With DFT-r2SCAN, we obtain for ordered In₀.₈₇₅Ga₀.₁₂₅P₀.₂₅As₀.₇₅ [#25] (under biaxial strain of +1% in the (001) plane) a longest distance from As to its first shell of neighbours of 2.668 Å and a strain normal to the (001) plane of -1.074 %.

With DFT-HSE06, we obtain for CsTaAs₂O₈ [#12] (under biaxial strain of -0.5% in the (010) plane) a longest distance from As to its first shell of neighbours of 1.706 Å and a strain normal to the (010) plane of 0.155 %.

With DFT-HSE06, we obtain for K3NaAu2As2 [Pm] (at 2 GPa) a longest distance from As to its first shell of neighbours of 2.497 Å and a change in volume of -7.090 %.

Calculations on MoAs₂ [#36] (at 12 GPa) with DFT-r2SCAN yield a longest distance from As to its first shell of neighbours of 2.553 Å and a change in volume of -6.594 %.

With DFT-r2SCAN, we obtain for GaB₄AsSb₄ [#8] (under biaxial strain of -2.4% in the (001) plane) a longest distance from As to its first shell of neighbours of 2.171 Å and a strain normal to the (001) plane of 1.271 %.

With r2SCAN+D3(BJ), we obtain for Sb2As2Te3 [Pm] (at 6 GPa) a longest distance from As to its first shell of neighbours of 3.036 Å and a change in volume of -10.69 %.

Calculations on CuAg₅As₂S₈ [#5] (at 1.5 GPa) with DFT-HSE06 yield a longest distance from As to its first shell of neighbours of 2.204 Å and a change in volume of -2.551 %.

With DFT-r2SCAN, we obtain for ordered CdSnAs₀.₅Sb₁.₅ [#5] (under biaxial strain of -0.75% in the (100) plane) a longest distance from As to its first shell of neighbours of 2.663 Å and a strain normal to the (100) plane of 0.892 %.

Calculations on In₅AlAs₂P₄ [#1] (under biaxial strain of -0.5% in the (010) plane) with DFT-HSE06 yield a longest distance from As to its first shell of neighbours of 2.640 Å and a strain normal to the (010) plane of 0.427 %.

With DFT-r2SCAN, we obtain for RhAs [Pnma] a longest distance from As to its first shell of neighbours of 2.629 Å.

With DFT-r2SCAN, we obtain for La₄AsPTe₂ [#25] (under biaxial strain of -1% in the (001) plane) a longest distance from As to its first shell of neighbours of 3.134 Å and a strain normal to the (001) plane of 0.783 %.

Calculations on Sc4As2Se3 [C2/m] (+1.5% uniaxial strain along [010]) with DFT-HSE06 yield a longest distance from As to its first shell of neighbours of 2.665 Å and a mean transverse strain of -0.338 %.